DFT results

Ca3Mg2Al in P2/m, neutral V_Mg center (next to 8 Ca and 6 Mg), 48-atom simulation cell, with respect to the elemental phases | r2SCAN+D3(BJ)-ATM (remark: doubtful: it includes the strain energy of another functional's geometry) | energy of formation 0.9 eV
HfZr3Al2C2 in P3m1, neutral C interstitial, 32-atom cell, from the pure elements | r2SCAN-L | energy of formation 0.9 eV
MgMoF5 in C2/c, neutral V_Mg center, 28-atom simulation cell, with respect to the elemental phases | HSE06 (remark: not the ground state; doubtful: it includes the strain energy of another functional's geometry) | energy of formation 6.3 eV
ordered Hf0.5Zr0.25Ti0.25Se2 in P3m1, neutral V_Se center (site 8 of 8), 36-atom simulation cell, with respect to the elemental phases | optB88-vdW (remark: doubtful: it includes the strain energy of another functional's geometry) | energy of formation 3.1 eV
ordered Cd0.8Zn0.2Se0.2Te0.8 in Cm, neutral V_Te center (site 1 of 4), 30-atom simulation cell, with respect to the elemental phases | PBEsol | energy of formation 2.5 eV
PdAgCu4Sn2 in Pm, neutral V_Sn center (site 2 of 2), 32-atom simulation cell, with respect to the elemental phases | PET-OMat-S (machine-learned potential) | energy of formation 1.7 eV
AgCu2I4 in P-42m, neutral I interstitial, 28-atom cell, from the pure elements | r²SCAN | energy of formation 1.0 eV
LiCaAs in P4/nmm, neutral Ca_Li center, 24-atom simulation cell, with respect to the elemental phases | PBEsol | energy of formation 1.4 eV
Ba4Mg2RhCu in P-6m2, neutral V_Mg center (next to 3 Rh), 32-atom simulation cell, with respect to the elemental phases | WC (remark: doubtful: it includes the strain energy of another functional's geometry) | energy of formation 1.4 eV
Ta4IrC2 in Cmcm, neutral Ta vacancy (4-fold site), 42-atom cell, from the pure elements | PET-OMat-S (machine-learned potential) | energy of formation 4.4 eV
B-Ta2O5, neutral V_O center (site 3 of 3), Ta-rich limit, 28-atom supercell | SCAN (remark: doubtful: it includes the strain energy of another functional's geometry) | energy of formation 2.5 eV
Ta4WTe10 in Cm, neutral V_Te center (site 10 of 10), 45-atom simulation cell, with respect to the elemental phases | HSE06 (remark: doubtful: it includes the strain energy of another functional's geometry) | energy of formation 2.5 eV
BaPd2Cu3 in P6/mmm, neutral Cu vacancy, 36-atom cell, from the pure elements | r2SCAN+SOC (remark: doubtful: it includes the strain energy of another functional's geometry) | energy of formation 0.9 eV
MgCo6SbAs3 in P-6m2, neutral Mg-on-Co antisite (4-fold site), 33-atom cell, from the pure elements | HSE06 (remark: doubtful: it includes the strain energy of another functional's geometry) | energy of formation 0.6 eV
Sn2PtS4Se2, neutral V_Se center (next to 1 Pt and 2 Sn) in a sheet, 27-atom simulation cell, with respect to the elemental phases | r2SCAN+SOC (remark: doubtful: it includes the strain energy of another functional's geometry) | energy of formation 1.7 eV
ZrRhCuSi2 in I-4m2, neutral Zr_Cu center, 25-atom simulation cell, with respect to the elemental phases | PBEsol | energy of formation 0.5 eV
Mg2Pt5Cu in I4/mmm, neutral V_Mg center, 32-atom simulation cell, with respect to the elemental phases | r²SCAN | energy of formation 3.2 eV
ordered Zr1.5Ti1.5Au in Pmm2, neutral V_Au center (site 2 of 2), 32-atom simulation cell, with respect to the elemental phases | PBEsol | energy of formation 4.2 eV
AgGaTe2 in P-4m2, neutral V_Ag center, 32-atom simulation cell, with respect to the elemental phases | PBEsol | energy of formation 0.3 eV
ZrTi3Pt4Si4 in Pm, neutral Pt vacancy (site 3 of 4), 24-atom cell, from the pure elements | optB88-vdW (remark: doubtful: it includes the strain energy of another functional's geometry) | energy of formation 2.6 eV
Pd5AuIn3 in P63/mcm, neutral Au vacancy, 36-atom cell, from the pure elements | PBEsol | energy of formation 1.0 eV
Nb3WMo4 in P4/mmm, neutral V_Nb center (site 1 of 2), 32-atom simulation cell, with respect to the elemental phases | rMS-RPBEl (remark: doubtful: it includes the strain energy of another functional's geometry) | energy of formation 4.9 eV
Cu2CdGeS2Te2 in Fmm2, neutral Cd-on-Cu antisite, 32-atom cell, from the pure elements | r²SCAN | energy of formation 0.3 eV
BaPtIrGe2 in I-4m2, neutral Pt_Ir center, 25-atom simulation cell, with respect to the elemental phases | r²SCAN (remark: doubtful: it includes the strain energy of another functional's geometry) | energy of formation 0.0 eV
TlAsSe3 in P21, neutral Se_As center, 40-atom simulation cell, with respect to the elemental phases | r²SCAN | energy of formation 1.1 eV
LaAu2GaSi in P4/nmm, neutral Ga-on-La antisite, 40-atom cell, from the pure elements | r²SCAN | energy of formation 4.6 eV
ScIn4GaN6 in Cm, neutral V_In center (site 3 of 4), 36-atom simulation cell, with respect to the elemental phases | HSE06 (remark: doubtful: the cell's symmetry or starting geometry may have kept it from a lower structure) | energy of formation 6.6 eV
ordered In0.875Ga0.125Se0.75S0.25 in P3m1, neutral V_S center (site 2 of 2), 48-atom simulation cell, with respect to the elemental phases | rVV10 | energy of formation 2.4 eV
LaY4Se5 in R-3m, neutral V_Se center (site 3 of 3), 30-atom simulation cell, with respect to the elemental phases | PET-OMat-S (machine-learned potential) | energy of formation 4.1 eV
Nb5W2 in I4/mmm, neutral V_Nb center (site 2 of 3), W-rich limit, 35-atom supercell | r2SCAN+SOC (remark: doubtful: it includes the strain energy of another functional's geometry) | energy of formation 3.9 eV
ordered In0.25Ga0.75Te0.25Se0.75 in P1, neutral Se_Te center (site 1 of 2), 32-atom simulation cell, with respect to the elemental phases | r2SCAN+D3(BJ) | energy of formation -0.5 eV
RbK2LaI6 in R3, neutral V_K center (site 1 of 2), 30-atom simulation cell, with respect to the elemental phases | r2SCAN+D4 (remark: doubtful: it includes the strain energy of another functional's geometry) | energy of formation 4.7 eV